Computed values

Crystal & Symmetry & Case & Theory & Remark & Result \\
\hline
amorphous InGaZnO4 of low density (5.53 g/cm³) & - & nearest metal to an H on metal at interstitial H (charge -1) & HSE06 ΔSCF on r2SCAN geometries & not checked against measurements; a learned potential made the glass; without the cell's charged background, about 0.2 eV higher per unit of positive charge; most sites include a lasting rearrangement of the glass; most sites probably have a lower form & Ga 2p XPS binding-energy shift from the element's average in the defect-free film (mean over 7 Ga-occupied sites) -0.22 eV; min. ΔBE(Ga 2p) (7 Ga sites, vs. mean Ga BE of the defect-free film) -0.47 eV; E$_{b}$(Ga 2p, highest of 7 Ga sites) − E$_{b}$(Ga 2p, defect-free film mean) 0.16 eV; average Ga 2p binding energy of the 3 sites bonded to 3 O and 1 H minus the average for Ga in the defect-free film -0.18 eV; average Ga 2p binding energy of the 4 sites bonded to 4 O and 1 H minus the average for Ga in the defect-free film -0.25 eV \\
a-In–Ga–Zn–O with cation ratio In:Ga:Zn = 1:4:1 & - & Ga atom (with a share of the trapped electrons; neighbours O at 1.86, 1.89 and 1.97 Å; nearest metal In at 2.77 Å; 1.41 Å from the defect) at an O vacancy holding one H (charge -1; as H on metal; the missing O was bonded to 1 In and 2 Ga; nearest metals Ga at 1.4 Å, In at 1.9 Å, Ga at 2.1 Å, In at 3.4 Å and Ga at 3.5 Å) & HSE06 ΔSCF on r2SCAN geometries & not checked against measurements; a learned potential made the glass; metals trap two of the electrons, and in HSE06 such forms are almost never as stable as charge +1; without the cell's charged background, about 0.2 eV higher per unit of positive charge & ΔE$_{B}$(Ga 2p) with respect to the pristine-film Ga average -0.81 eV \\
wurtzite GaN & P6$_{3}$mc & substitutional As on the N site adjacent to substitutional As on the N site (AsN–AsN), charge +2, atom: Ga with 2 N at 1.85 Å, 2 As at 2.33 Å and 1 Ga at 2.70 Å, 2.3 Å from the defect & r2SCAN ΔSCF & such values missed their lab check, which had only other elements & change in gallium 2p binding energy from its perfect-crystal value 1.27 eV; Ga 2p BE shift due to initial-state effects, relative to the perfect lattice 1.87 eV; core-hole screening component of the gallium 2p XPS chemical shift vs. the defect-free crystal -0.60 eV \\
β-Ga2O3 & C2/m & Si on Ga's site, charge +1, on the Ga site with 4 O at 1.84 to 1.87 Å, atom: Ga with 4 O at 1.83 to 1.89 Å, 3.0 Å from the defect & PBEsol ΔSCF on r2SCAN geometries & such values missed their lab check, which had only other elements & Ga 2p binding energy shift with respect to the corresponding site in the pristine bulk 0.54 eV; Ga 2p core-level binding energy shift relative to the average over Ga sites in the perfect crystal 0.61 eV \\
a-In–Ga–Zn–O with cation ratio In:Ga:Zn = 1:2:1 & - & metal atom (of those within 4 Å) whose 1s level changes most at interstitial H (charge +1) & r2SCAN ΔSCF & not checked against measurements; a learned potential made the glass; without the cell's charged background, about 0.2 eV higher per unit of positive charge; some sites include a lasting rearrangement of the glass & Ga 2p XPS binding-energy shift from the element's average in the defect-free film (mean over 5 Ga-occupied sites) 0.15 eV; min. ΔBE(Ga 2p) (5 Ga sites, vs. mean Ga BE of the defect-free film) -0.23 eV; E$_{b}$(Ga 2p, highest of 5 Ga sites) − E$_{b}$(Ga 2p, defect-free film mean) 0.84 eV; In 3d XPS binding-energy shift from the element's average in the defect-free film (mean over 5 In-occupied sites) 0.24 eV; min. ΔBE(In 3d) (5 In sites, vs. mean In BE of the defect-free film) 0.04 eV; E$_{b}$(In 3d, highest of 5 In sites) − E$_{b}$(In 3d, defect-free film mean) 0.42 eV \\